## β-Si3N4(0001) with NH2 at 6.0 × 10¹⁴ cm⁻² and NH at 6.0 × 10¹⁴ cm⁻², reaction N-ZrCl2(NH2)* + NH3 → N-ZrCl(NH2)2* + HCl (co-reactant's ligand exchange; following N-H* + ZrCl4 → N-ZrCl3* + HCl and then N-ZrCl3* + NH3 → N-ZrCl2(NH2)* + HCl; the grafted Zr is bonded to one N and three NH2 of the surface), cell area 1.50 nm²
RPBE//r2SCAN+rVV10 results
remark: not checked against measurements
pre-reaction adsorption energy (negative = energetically favorable): -0.24 eV
E(separated products) − E(separated reactants): 1.27 eV
energy of reaction with all products still adsorbed, relative to the isolated reactants: -0.05 eV
energy required to desorb the gaseous product: 1.32 eV

## hydroxylated α-Al2O3(0001) with 15.3 bridging OH per nm², reaction O-SiH2(NEt2)* + H2O → O-SiH2(OH)* + HNEt2 (co-reactant's ligand exchange; following O-H* + SiH2(NEt2)2 → O-SiH2(NEt2)* + HNEt2; the grafted Si is bonded to one O of the surface), cell area 1.37 nm²
RPBE//r2SCAN+rVV10 results
remark: not checked against measurements
pre-reaction adsorption energy (negative = energetically favorable): -0.21 eV
E(separated products) − E(separated reactants): -0.85 eV
reaction energy from separated reactants to separated products at the most favorable site found: -0.93 eV
energy of reaction with all products still adsorbed, relative to the isolated reactants: -0.49 eV
energy required to desorb the gaseous product: -0.36 eV

## GaAs(110) surface terminated by one OH per top-layer Ga and one H per top-layer As, reaction O-H* + Hf(NMe2)4 → O-Hf(NMe2)3* + HNMe2 (first ligand exchange), 1.35 nm² supercell
RPBE//r2SCAN+rVV10 results
remark: not checked against measurements; a more strongly bound state lies off this path
ΔE_ads before reaction (negative if bound): 0.85 eV

## GaF3(01-12) at its fivefold site, ligand transfer F* + AlCl3 → Cl* + AlFCl2, which hands Cl to a top Ga atom (originally bonded to 5 F), 2.01 nm² cell
HSE06-D3(BJ)//r2SCAN+rVV10 results
remark: not checked against measurements
adsorption energy of the reactant in the initial state, negative when bound: -2.33 eV

## ZnF2(110) with one added ZnF2 unit, ligand transfer F* + SiCl4 → Cl* + SiFCl3, which hands Cl to the added Zn atom (originally bonded to 5 F), 1.65 nm² cell
RPBE//r2SCAN+rVV10 results
remark: not checked against measurements
adsorption energy of the reactant in the initial state, negative when bound: 0.39 eV
energy of the adsorbed products relative to the separated reactants, before desorption: -0.64 eV
reaction energy from the separated reactants to the separated products, in the surface's lowest form found: -0.79 eV

## a-Ta2O5 with 4.7 OH/nm², reaction O-Hf(NMe2)3* + H2O → O-Hf(NMe2)2(OH)* + HNMe2 (co-reactant's ligand exchange; following O-H* + Hf(NMe2)4 → O-Hf(NMe2)3* + HNMe2; the grafted Hf is bonded to one O and one OH of the surface), 1.27 nm² supercell
ωB97M-V//r2SCAN+rVV10 results
remark: not checked against measurements; one patch of a glass that a learned potential made; the starting surface has a lower form
ΔE_ads before reaction (negative if bound): -0.66 eV

## 4H-SiC(0001) saturated with OH, one on every outermost Si atom, reaction O-H* + SiH3(NiPr2) → O-SiH3* + HNiPr2 (first ligand exchange), 0.98 nm² supercell
r2SCAN+rVV10 results
remark: not checked against measurements; on the hexagonally stacked one of this polytype's two terraces
ΔE_ads before reaction (negative if bound): -0.52 eV
energy of reaction between isolated reactants and isolated products: -0.60 eV

## 2×2-reconstructed InN(0001) surface with N adatoms and H coverage, reaction Zn(C2H5)2(g) + H* → ZnC2H5* + C2H6(g) (exchange with a surface group; the molecule's C atom bonds to the surface group's H atom, and the rest of the molecule stays on the surface) at a surface N adatom, 1.30 nm² supercell
RPBE//r2SCAN+rVV10 results
remark: not checked against measurements
ΔE_ads before reaction (negative if bound): 0.46 eV
energy of reaction between isolated reactants and isolated products: -0.72 eV
E(adsorbed products) − E(separated reactants), before desorption: -0.51 eV
ΔE_des of the gaseous product: -0.22 eV

## Cl-saturated Si(001)-(2×1) surface, reaction P(SiH3)3(g) + Cl* → P(SiH3)2* + SiH3Cl(g) (exchange with a surface group; the two bonds swap partners) at a surface Si atom, cell area 2.36 nm²
HSE06-D3(BJ)//r2SCAN+rVV10 results
remark: not checked against measurements
pre-reaction adsorption energy (negative = energetically favorable): -0.44 eV
E(separated products) − E(separated reactants): -0.16 eV
energy of reaction with all products still adsorbed, relative to the isolated reactants: 0.04 eV

## clean Ge(111)-(2×2) with adatoms, reaction In(CH3)3(g) → In(CH3)2* + CH3* (dissociative adsorption; In(CH3)2 goes to the Ge rest atom and CH3 to the Ge adatom) at an adatom and the nearest rest atom (bare Ge and bare Ge), 1.66 nm² supercell
rev-vdW-DF2//r2SCAN+rVV10 results
remark: not checked against measurements
ΔE_ads before reaction (negative if bound): -0.76 eV
E(product) − E(separated reactants): -1.40 eV

## amorphous-state AlF3, ligand transfer F* + AlH(CH3)2 → H* + AlF(CH3)2, which hands H to a top Al atom (originally bonded to 5 F), 1.39 nm² supercell
rev-vdW-DF2//r2SCAN+rVV10 results
remark: not checked against measurements; one site of one small amorphous model
adsorption energy of the reactant in the initial state, negative when bound: -1.74 eV
E_rxn, isolated reactants to isolated products: -0.22 eV
energy of the adsorbed products relative to the separated reactants, before desorption: -1.33 eV
energy change on desorption of the gaseous product: 1.11 eV

## bare GaAs(110), reaction AsH3(g) → AsH2* + H* (dissociative adsorption; AsH2 goes to the Ga atom and H to the N atom) at two bonded surface atoms (bare Ga and bare N), 1.35 nm² supercell
HSE06-D3(BJ)//r2SCAN+rVV10 results
remark: not checked against measurements
ΔE_ads before reaction (negative if bound): -0.84 eV
E(product) − E(separated reactants): -2.01 eV